DFT results

crystal & case & theory & remark & shortest adsorbate–surface Hf–O distance [Å] & shortest adsorbate–surface N–Hf distance [Å] & largest change in hafnium-nitrogen bond length on adsorption [Å] & largest change in carbon-nitrogen bond length on adsorption [Å] \\
\hline
Hf(NMe2)4 adsorbed on bare amorphous HfO2 & molecularly adsorbed at 0.84 per nm² & r²SCAN+rVV10 & one small patch, and a learned potential made the glass & 2.23 & 2.23 & 0.274 & 0.034 \\